First-principles data

O dangling bond (backed by two Hf) with F in place of the O near the interface of amorphous HfO2 on monolayer WSe2, at a depth of 1.1 Å in amorphous HfO2 from interface 1 by HSE06+D3(BJ) (remark: one site in one model; not checked against measurements) => passivation reaction energy (negative if exothermic) exchanging atoms with F2 molecules and O2 molecules (Fermi level at mid-gap of monolayer WSe2) -1.32 eV